First-principles data

Within CCSD(T)//PBE0-D3(BJ), the gas-phase reaction Co(CO)3(NO) → Co(CO)3 + NO (remark: not checked against measurements; a large T1 diagnostic; the program warned about an electronic state) is found to have a reaction enthalpy at 298 K of 246.4 kJ/mol.
the gas-phase ligand exchange TiHCpCl2 + BH3 → TiH2CpCl + BH2Cl was studied in CCSD(T)//ωB97X-D3(BJ) (remark: not checked against measurements), where its reaction enthalpy at 298 K equals 99.3 kJ/mol.
the gas-phase abstraction by Cl from Sc(N(CH3)2)3, giving Sc(CH3NCH2)(N(CH3)2)2 + HCl was studied in ωB97M-V//ωB97X-D3(BJ) (remark: this method missed its lab check on transition metals' reaction enthalpies), where its reaction enthalpy at 298 K equals -91.7 kJ/mol, its Gibbs energy of reaction at 100 °C and 1 bar equals -105.1 kJ/mol, its Gibbs energy of reaction at 200 °C and 1 bar equals -108.8 kJ/mol, its Gibbs energy of reaction at 300 °C and 1 bar equals -112.6 kJ/mol and its Gibbs energy of reaction at 400 °C and 1 bar equals -116.3 kJ/mol.
Within PW6B95-D3(BJ)//ωB97X-D3(BJ), the gas-phase ligand exchange Rh(Me-amd)(CO)2 + AlCl3 → RhCl(CO)2 + Al(Me-amd)Cl2 (Me-amd: N,N'-dimethylacetamidinate) (remark: not checked against measurements) is found to have a reaction enthalpy at 298 K of -28.7 kJ/mol.